Calculated properties

According to r²SCAN, AcAuPb (P6$_3$mc) has a magnetic moment of 0.0 Bohr magnetons per atom. At the r2SCAN+rVV10 level, NaBP$_2$O$_7$ (Aem2) shows a magnetic moment of 0.0 Bohr magnetons per atom.